Calculated properties

Q: What does r²SCAN give for SrAgZn$_{2}$Ga (space group Imm2)?
A: The formation enthalpy is -0.3 eV atom⁻¹.

Task: estimate the PET-OMat-S (machine-learned potential) result for TiMoTaSe6 (space group P3m1) (remark: doubtful: it includes the strain energy of another functional's geometry).
Answer: formation enthalpy -0.8 eV atom⁻¹

Task: estimate the GGA-PBEsol result for YAl$_{3}$C$_{3}$ (space group P6$_{3}$/mmc).
Answer: formation enthalpy -0.3 eV atom⁻¹

Task: estimate the WC result for MgHgS2 (space group R-3m).
Answer: formation enthalpy -0.8 eV atom⁻¹